First-principles data

## amorphous HfO2 with 6.7 OH per nm², reaction Ge2H6 → GeH2(GeH3)* + H*, 1.19 nm² cell, gas at 10 Pa
transition-state theory on rev-vdW-DF2//r2SCAN+rVV10 results
remark: this method missed its lab check on sticking probabilities; one patch of a glass that a learned potential made; other bonds change too; the product can fall back, so it assumes a further step that takes 1 s; the product is barely a minimum; with estimated vibrations
log10(net TOF / s⁻¹) at 150 °C, without competing reactions: -24.4
log10(net TOF / s⁻¹) at 250 °C, without competing reactions: -22.2
log10(net TOF / s⁻¹) at 350 °C, without competing reactions: -20.8
log10(net TOF / s⁻¹) at 450 °C, without competing reactions: -19.7

## non-crystalline SiO₂ with 4.1 surface OH groups per square nanometer, reaction Ir(MeCp)(chd) → Ir(MeCp)* + chd (Ir(MeCp)(chd) = (1,3-cyclohexadiene)(methylcyclopentadienyl)iridium), 1.45 nm² supercell, gas pressure 10 Pa
transition-state theory on rev-vdW-DF2//r2SCAN+rVV10 results
remark: this method missed its lab check on sticking probabilities; one patch of a glass that a learned potential made; the adsorbed product is no minimum; the products lie above the transition state; the slab has a lower form; with estimated vibrations
log10(net TOF / s⁻¹) at 150 °C, without competing reactions: -32.5
log10(net TOF / s⁻¹) at 250 °C, without competing reactions: -25.5
log10(net TOF / s⁻¹) at 350 °C, without competing reactions: -20.8
log10(net TOF / s⁻¹) at 450 °C, without competing reactions: -17.4